| compound | symmetry | method | remark | result |
|---|---|---|---|---|
| Bi3CuPd12 | P4/mmm | r2SCAN | - | reflection dip wavelength λ_dip 740 nm; reflectivity at the dip wavelength 63 % |
| Ba2BiO6Zn | Fm-3m | r2SCAN | - | on-site magnetic moment m_Zn 0.09 μB; on-site magnetic moment m_O 0.15 μB |
| BaInIrZn2 | P4/mmm | r2SCAN | - | L* (CIELAB colour) 70; redness (a*) -1; CIELAB b* -6; C*ab 6 |
| Rh2WZn2 | Cmmm | r2SCAN | - | electron occupation of the 5d subshell per tungsten atom 4.8; DOS-weighted average of E − EF over occupied W 5d states -3.03 eV; electron occupation of the 4d subshell per rhodium atom 8.4; DOS-weighted average of E − EF over occupied Rh 4d states -2.92 eV; electron occupation of the 3d subshell per zinc atom 10; DOS-weighted average of E − EF over occupied Zn 3d states -7.34 eV |
| Al4GaPt3Y2 | P-4m2 | r2SCAN | - | electron occupation of the 4p subshell per gallium atom 2.4; DOS-weighted average of E − EF over occupied Ga 4p states -3.64 eV; electron occupation of the 3p subshell per aluminum atom 2.2; DOS-weighted average of E − EF over occupied Al 3p states -3.47 eV |
| B6Nb3Ta2 | Cmmm | r2SCAN | - | imaginary part of the interband dielectric function at 0.5 eV 78; imaginary part of the interband dielectric function at 0.75 eV 47; imaginary part of the interband dielectric function at 1 eV 33; imaginary part of the interband dielectric function at 1.25 eV 28; imaginary part of the interband dielectric function at 1.5 eV 24; imaginary part of the interband dielectric function at 2 eV 19 |
| PtSb2Zr6 | P-62m | r2SCAN | - | electron occupation of the 5p subshell per antimony atom 3.6; DOS-weighted average of E − EF over occupied Sb 5p states -3.63 eV |
| Sm2O3 | Ia-3 | r2SCAN shifted to the HSE06 gap | 4f levels left out | long-wavelength index of refraction 1.93; ε∞ 3.73; real part of the complex refractive index at 589 nm 1.97; Abbe number 39; threshold energy for direct absorption of 1 per micrometer 5.30 eV; calculated absorption onset relative to the band gap 0.04 eV |
| Fe14IrRh | P4/mmm | r2SCAN | - | Fe 3d contribution to N(EF) in states per eV per Fe atom 0.60; Rh 4d contribution to N(EF) in states per eV per Rh atom 0.26; Ir 5d contribution to N(EF) in states per eV per Ir atom 0.36 |
| AuRuZn | P4/nmm | r2SCAN | - | NN Ru–Ru separation 2.56 Å; minimum Ru–Zn interatomic distance 2.68 Å; minimum Au–Zn interatomic distance 2.77 Å |
| AsCeOSe2 | P21/m | r2SCAN | - | electron occupation of the 5d subshell per cerium atom 1.3; DOS-weighted average of E − EF over occupied Ce 5d states -4.52 eV; electron occupation of the 4f subshell per cerium atom 1.1; DOS-weighted average of E − EF over occupied Ce 4f states -0.76 eV; electron occupation of the 4s subshell per arsenic atom 1.8; DOS-weighted average of E − EF over occupied As 4s states -11.23 eV |
| F6PaZn | Fm-3m | r2SCAN | - | calculated direct band gap 1.61 eV; calculated E_gap with SO coupling 1.41 eV |
| BiLa3N | P63/mmc | r2SCAN+rVV10 | - | Vzz(La) 11.3 ×10²¹ V/m²; electric field gradient asymmetry η at the lanthanum nucleus 0.43; La quadrupolar coupling magnitude 56.3 MHz; highest NQR transition frequency for La 11.8 MHz; Vzz(Bi) -1.59 ×10²¹ V/m²; electric field gradient asymmetry η at the bismuth nucleus 0.00 |
| HfSiS | P4/nmm | r2SCAN | - | electron occupation of the 5d subshell per hafnium atom 3.0; electron occupation of the 3p subshell per silicon atom 2.9; DOS-weighted average of E − EF over occupied Si 3p states -4.38 eV; electron occupation of the 3p subshell per sulfur atom 4.6; DOS-weighted average of E − EF over occupied S 3p states -4.98 eV |
| Sr2PtRhN2 | Pmmm | r2SCAN | - | Re(ε) at 633 nm -0.32; ε2 at 633 nm 3.9 |
| Co5Fe | P-1 | r2SCAN | - | Vzz(Fe) -1.59 ×10²¹ V/m²; electric field gradient asymmetry η at the iron nucleus 0.15 |
| Al2MgO6Te | C2/c | HSE06 | - | calculated direct band gap 4.58 eV; calculated E_gap with SO coupling 4.48 eV; calculated SOC-corrected minimum direct gap 4.54 eV |
| Ca4MgSr | Pmma | r2SCAN | - | volume per atom 42.3 A^3/atom |
| NbSbV2 | Ama2 | r2SCAN | - | mean atoms-in-molecules (AIM) charge on Nb 0.27 e; mean atoms-in-molecules (AIM) charge on V 0.49 e; mean atoms-in-molecules (AIM) charge on Sb -1.25 e |
| STe | P1 | r2SCAN+rVV10 shifted to the HSE06 gap | - | long-wavelength index of refraction 3.38; ε∞ 11.4; real part of the complex refractive index at 589 nm 4.58; long-wavelength birefringence 0.688; birefringence (λ = 589 nm) 0.986; threshold energy for direct absorption of 1 per micrometer 1.82 eV |
| La3NSe3 | P21/c | r2SCAN+rVV10 | - | Vzz(N) 0.47 ×10²¹ V/m²; electric field gradient asymmetry η at the nitrogen nucleus 0.95; N quadrupolar coupling magnitude 0.233 MHz; highest NQR transition frequency for N 0.230 MHz |
| Mg2In8Sn | C2/m | r2SCAN | - | electron occupation of the 5p subshell per tin atom 2.5; DOS-weighted average of E − EF over occupied Sn 5p states -3.02 eV |
| CrInO6Te | P-31c | HSE06 | - | largest sphere-integrated Cr moment magnitude 2.44 μB |
| Br3ClCs6F2 | C2/m | r2SCAN+rVV10 | - | me* (5° from c*) 0.41 m₀; electron effective mass perpendicular to that direction 0.40 m₀ |
| Ba3Cu4O20SrY8 | Pm | r2SCAN shifted to the HSE06 gap | - | long-wavelength index of refraction 1.98; ε∞ 3.94; real part of the complex refractive index at 589 nm 2.03; long-wavelength birefringence 0.076; birefringence (λ = 589 nm) 0.098; Abbe number 28 |
| K3La3S8Zr | R-3m | r2SCAN | - | Eg (r2SCAN, no SOC) 2.46 eV |
| FrRbTl2Cl8 | I-4 | r2SCAN+rVV10 | - | conduction-band effective mass 0.86 m₀ |
| InIr5Sc2Si2 | P4/mbm | r2SCAN | - | bare plasma frequency ωpl 4.03 eV; √⟨v_F²⟩ 6.26 ×10⁵ m/s; ρ0λ product 19.8 ×10⁻¹⁶ Ω m²; ωp,min 1.63 eV; maximum Drude plasma frequency 6.58 eV; ρλ product along the best axis 7.54 ×10⁻¹⁶ Ω m² |
| NbOF3 (niobium oxytrifluoride) | P42/mnm | r2SCAN+rVV10 shifted to the HSE06 gap | - | threshold energy for direct absorption of 1 per micrometer 5.12 eV; calculated absorption onset relative to the band gap 0.23 eV; threshold energy for direct absorption of 10 per micrometer 5.15 eV; absorption coefficient at 589 nm from direct transitions 0.00 per μm; η_max of an ideal 0.5 μm thick solar cell (direct transitions only) 0.0 % |
| AgGa5Rh4 | P4/mmm | r2SCAN | - | width of the hyperbolic region 0.00 eV; mean interband ε″ (800–2500 nm) 40 |
| Au2La3Zn4 | C2/m | r2SCAN | - | width of the hyperbolic region 0.00 eV; mean interband ε″ (800–2500 nm) 43 |
| ordered Ta1.5Nb0.5Fe | P4/mmm | r2SCAN | - | R(450 nm) 54 %; R(550 nm) 54 %; R(633 nm) 59 %; R(650 nm) 60 % |